Q: What does optB88-vdW give for the Ni-Ag compound Ni3Ag (space group C2/m, #12)?
A: The total magnetic moment per atom is 0.4 μ_B/atom.